Computed values

Ir thermal ALD on Ir(100) with a CpIr(CO)2–O3–H2 pulse sequence, doses: 10 Pa for 2 s then 100 Pa for 10 s then 100 Pa for 10 s, with 5 s purges; a mean-field microkinetic model on r2SCAN+rVV10//rev-vdW-DF2 (worse than guessing on published processes) (remark: this model missed its lab check; the precursor already loosens a ligand as it lands; the model has no sink for the precursor's carbon, so any that stays limits growth; self-limited growth); net per-cycle Ir growth at 100 °C: 1.8 atoms/nm²; net per-cycle Ir growth at 200 °C: 3.8 atoms/nm²; net per-cycle Ir growth at 300 °C: 3.5 atoms/nm²; net per-cycle Ir growth at 400 °C: 3.4 atoms/nm²